| compound | system | method | remark | shortest edge of the pseudocubic cell [Å] | middle edge of the pseudocubic cell [Å] | longest edge of the pseudocubic cell [Å] |
|---|---|---|---|---|---|---|
| polar orthorhombic (Pca21) HfO2 with Si on 6.25% of the cation sites | clamped to the polar phase's (001) plane at -2% biaxial strain, in its own lowest orientation, one quasi-random Hf30Si2O64 cell | r2SCAN+rVV10 | not checked against measurements | 4.888 | 5.084 | 5.165 |
| monoclinic (P21/c) HfO2 with Sr on 3.12% of the cation sites and compensating vacancies on 1.56% of the O sites | clamped to the polar phase's (111) plane at 0% biaxial strain, in its own lowest orientation, one quasi-random Hf31SrO63 cell | PBEsol | not checked against measurements; the monoclinic phase is strongly distorted | 5.061 | 5.161 | 5.401 |
| tetragonal ZrO2:Si (P42/nmc, Si at 9.38% of cations) | zero stress, one Zr29Si3O64 special quasirandom structure (SQS) | HSE06 | not checked against measurements; the tetragonal cell is distorted, and is tetragonal only on average | 5.038 | 5.043 | 5.247 |
| Gd-Ta co-doped Pbcn Hf0.5Zr0.5O2 (3.12 cat.% Gd, 3.12 cat.% Ta) | zero stress, one Hf15Zr15GdTaO64 special quasirandom structure (SQS) | r2SCAN | not checked against measurements | 4.958 | 5.232 | 5.733 |
| non-polar orthorhombic (Pbcn) HfO2 with Sc on 3.12% of the cation sites and Nb on 3.12% of the cation sites | stress-free, one quasi-random Hf30ScNbO64 cell | PBEsol | not checked against measurements | 4.898 | 5.195 | 5.713 |
| antipolar ZrO2 (orthorhombic, Pbca, No. 61) with cation-site occupancies of 6.25% Al and 6.25% Gd and a compensating O-site vacancy fraction of 3.12% | zero stress, one Zr28Al2Gd2O62 special quasirandom structure (SQS) | PBEsol | not checked against measurements | 5.052 | 5.079 | 5.212 |
| monoclinic (P21/c) HfO2 with Ta on 12.5% of the cation sites and N on 6.25% of the anion sites | stress-free, one quasi-random Hf28Ta4O60N4 cell | PBEsol | not checked against measurements | 5.081 | 5.152 | 5.269 |
| 12.5 cat.% Ta-doped tetragonal HfO2 (P42/nmc) with compensating vacancies on 3.12% of cation sites | zero stress, one Hf27Ta4O64 special quasirandom structure (SQS) | r2SCAN | not checked against measurements; the tetragonal cell is distorted, and is tetragonal only on average | 5.048 | 5.065 | 5.214 |
| tetragonal (P42/nmc) Hf0.5Zr0.5O2 with Ti on 6.25% of the cation sites | clamped to the polar phase's (111) plane at +1% biaxial strain, in its own lowest orientation, one quasi-random Hf15Zr15Ti2O64 cell | PBEsol | not checked against measurements | 5.034 | 5.073 | 5.198 |
| ZrO2:Ba (Pca2₁, 3.12% cation-site substitution, 1.56% of O sites vacant for charge balance) | in-plane cell vectors of the polar phase's (111) plane scaled by 0% biaxial strain, own orientation of lowest energy, one special quasi-random Zr31BaO63 cell | r2SCAN | not checked against measurements | 5.075 | 5.122 | 5.307 |
| tetragonal (P42/nmc) HfO2 with Zr on 75% of the cation sites, with the dopants filling adjacent cation planes in turn, normal to the polar phase's b axis | stress-free, Zr24Hf8O64 cell | r2SCAN | - | 5.084 | 5.084 | 5.220 |
| monoclinic ZrO2, space group P21/c, doped with magnesium (3.12% of cation sites) and containing 1.56% compensating oxygen vacancies | in-plane cell vectors of the polar phase's (001) plane scaled by +2% biaxial strain, own orientation of lowest energy, one special quasi-random Zr31MgO63 cell | LDA | not checked against measurements | 5.108 | 5.115 | 5.307 |
| monoclinic (P21/c) ZrO2 with Sb on 18.8% of the cation sites and compensating vacancies on 4.69% of the O sites | stress-free, one quasi-random Zr26Sb6O61 cell | LDA | not checked against measurements | 5.155 | 5.165 | 5.344 |
| t-phase Hf0.5Zr0.5O2 (space group P42/nmc) | in-plane cell vectors of the polar phase's (011) plane scaled by +1% biaxial strain, own orientation of lowest energy, one special quasi-random Hf16Zr16O64 cell | r2SCAN | not checked against measurements | 5.070 | 5.070 | 5.319 |
| monoclinic (P21/c) ZrO2 with Ba on 9.38% of the cation sites and compensating vacancies on 4.69% of the O sites | stress-free, one quasi-random Zr29Ba3O61 cell | LDA | not checked against measurements | 5.109 | 5.248 | 5.281 |
| antipolar orthorhombic (Pbca) Hf0.5Zr0.5O2 doped with 3.12 cat.% Mg, charge-compensated by oxygen vacancies on 1.56% of the O sites | in-plane cell vectors of the polar phase's (111) plane scaled by +3% biaxial strain, own orientation of lowest energy, one special quasi-random Zr16Hf15MgO63 cell | PBEsol | not checked against measurements | 5.087 | 5.120 | 5.302 |